Simulation summary

K2Yb2BiP (P4mm) was studied in r2SCAN+rVV10, where its m*<sub>DOS</sub> (electrons) equals 0.79 m0, its effective density of states for electrons at room temperature equals 1.7e+19 per cm³, its gap to the next-higher conduction band equals 0.35 eV and its splitting of the top two valence bands equals 0.00 eV.
BeRbAsO<sub>4</sub> (Pna2<sub>1</sub>) was studied in r2SCAN, where its O 2p electron count per atom (filled states) equals 5.0 and its occupied O 2p band centre relative to the VBM equals -2.18 eV.
RbBiGeO4 (P21/m) was studied in HSE06, where its computed electronic band gap equals 4.54 eV.
AuZrSc (Pnma) was studied in r2SCAN, where its imaginary part of the dielectric constant due to interband transitions at 3 eV equals 14 and its imaginary part of the dielectric constant due to interband transitions at 5 eV equals 4.6.
AuRh<sub>3</sub>Y<sub>2</sub> (R-3m) was studied in r2SCAN, where its Y 4d partial density of states at the Fermi level per eV per Y atom equals 0.59, its Rh 4d partial density of states at the Fermi level per eV per Rh atom equals 0.79 and its Au 5d partial density of states at the Fermi level per eV per Au atom equals 0.23.
Within r2SCAN, HfTaGa (Ima2) is found to have a CIELAB lightness of 75, a CIELAB a* (+ red, − green) of 3, a b* of -2 and a CIELAB chroma C* of 4.
SrLiCsBr<sub>4</sub> (P2<sub>1</sub>/m) was studied in r2SCAN+rVV10, where its splitting of the top two valence bands equals 0.04 eV.
Within r2SCAN, SnPt<sub>6</sub>Ba<sub>2</sub>Si (C2/m) (remark: metallic, and in good metals electrons carry most of the heat) is found to have a B/G of 2.93, a longitudinal sound velocity v<sub>L</sub> of 3.62 km s⁻¹, a transverse acoustic velocity of 1.76 km s⁻¹, a v<sub>m</sub> of 1.97 km s⁻¹, a Debye characteristic temperature of 208 K and a κ<sub>min</sub> of 0.50 W/m·K.
Nb<sub>4</sub>CaSe<sub>8</sub> (C2/m) was studied in r2SCAN, where its average QTAIM atomic volume of Ca equals 14.5 Å3, its average QTAIM atomic volume of Nb equals 14.0 Å3 and its average QTAIM atomic volume of Se equals 30.9 Å3.
Within r2SCAN, FeMgSc<sub>2</sub>C (P4/mmm) is found to have a real part of the relative permittivity at 633 nm of 2.5 and an imaginary part of the dielectric function at 633 nm of 17.
AlPd<sub>6</sub>Ba<sub>2</sub>As (R-3m) was studied in r2SCAN, where its average QTAIM atomic volume of Ba equals 26.8 Å3, its average QTAIM atomic volume of Pd equals 23.2 Å3, its average QTAIM atomic volume of Al equals 7.8 Å3 and its average QTAIM atomic volume of As equals 18.6 Å3.
Within r2SCAN, V2CrGa2 (C2/m) is found to have a plasma frequency of 1.70 eV, a root-mean-square Fermi velocity of 1.94 ×10⁵ m/s, a figure of merit ρ<sub>0λ</sub> of 36.1 ×10⁻¹⁶ Ω m², a ħω_p,min of 1.42 eV, a maximum plasma frequency of 1.93 eV and a ρλ along the most favorable axis of 29.6 ×10⁻¹⁶ Ω m².
Within r2SCAN+U, NbTi<sub>2</sub>Sr<sub>3</sub>O<sub>9</sub> (P-3m1) is found to have an imaginary part of the dielectric constant due to interband transitions at 3 eV of 0.01 and an imaginary part of the dielectric constant due to interband transitions at 5 eV of 5.0.
GaZn<sub>3</sub>Mg<sub>4</sub>Sr<sub>2</sub> (P-4m2) was studied in r2SCAN, where its ρ × λ (worst axis) equals 27.1 ×10⁻¹⁶ Ω m².
CuHf<sub>3</sub>O (Cmcm) was studied in r2SCAN, where its modulus of the oxygen nuclear quadrupole coupling e²Qq/h equals 0.626 MHz and its position of the highest-frequency peak in the oxygen NQR spectrum equals 0.174 MHz.
AmSe<sub>2</sub>At<sub>2</sub> (P-1) was studied in r2SCAN+rVV10, where its Am 6d electron count per atom (filled states) equals 2.1, its Am 5f electron count per atom (filled states) equals 6.5, its E<sub>F</sub>-referenced center of mass of the occupied Am 5f partial DOS equals -0.84 eV, its Se 4p electron count per atom (filled states) equals 4.1, its E<sub>F</sub>-referenced center of mass of the occupied Se 4p partial DOS equals -2.76 eV and its At 6p electron count per atom (filled states) equals 5.1.
AgRhBa<sub>2</sub> (P2<sub>1</sub>/m) was studied in r2SCAN, where its ΔH<sub>f</sub> equals -0.23 eV atom⁻¹.
RuPuSi (Pnma) was studied in r2SCAN, where its nearest-neighbour Ru–Si distance equals 2.44 angstrom and its nearest-neighbour Pu–Ru distance equals 2.90 angstrom.
Within r2SCAN+rVV10, C11H13NO3S (P-1) is found to have a m*<sub>DOS</sub> (electrons) of 7.8 m0, an effective density of states for electrons at room temperature of 5.5e+20 per cm³, a gap to the next-higher conduction band of 0.10 eV, a hole effective mass m<sub>h</sub>* of 11 m0, a m<sub>h</sub>* (DOS) of 7.4 m0 and an effective DOS N<sub>v</sub> (T = 300 K) of 5.1e+20 per cm³.
Within r2SCAN, Ni<sub>2</sub>Co (I4/mmm) is found to have a modulus of rigidity of 102 GPa, a Young's modulus of elasticity of 265 GPa, a Poisson's coefficient ν of 0.30, a mass per unit volume of 9.24 g/cc, an inverse volume compressibility of 224 GPa and a universal elastic anisotropy (A<sub>U</sub>) of 1.8.
The 119Sn Mössbauer spectrum of SnZr<sub>3</sub>Sc (P-1) was studied in r2SCAN, where its Sn Mössbauer shift δ (w.r.t. CaSnO<sub>3</sub> or SnO<sub>2</sub>) equals 1.61 mm/s, its Sn Mössbauer ΔE<sub>Q</sub> equals 0.43 mm/s, its V<sub>zz</sub> at the Sn nucleus equals -4.78 ×10²¹ V/m² and its asymmetry parameter η of the Sn EFG tensor equals 0.70.
CdCu<sub>2</sub>GeSe<sub>2</sub>S<sub>2</sub> (Fmm2) was studied in r2SCAN, where its B/G equals 2.60, its longitudinal sound velocity v<sub>L</sub> equals 4.52 km s⁻¹, its transverse acoustic velocity equals 2.28 km s⁻¹, its v<sub>m</sub> equals 2.55 km s⁻¹, its Debye characteristic temperature equals 274 K and its κ<sub>min</sub> equals 0.66 W/m·K.
Within HSE06, C<sub>20</sub>H<sub>26</sub>N<sub>4</sub> (P-1) is found to have a computed direct band gap of 5.03 eV and a computed energy gap including spin-orbit interaction of 4.91 eV.
Within GW (G₀W₀@r2SCAN), barium tritelluride (P-42<sub>1</sub>m) is found to have a computed direct band gap of 1.74 eV, a Z<sub>VBM</sub> of 0.76, a quasi-particle pole strength at the conduction band bottom of 0.77, a computed energy gap including spin-orbit interaction of 1.56 eV and a computed E<sub>g</sub>^dir (with SOC) of 1.56 eV.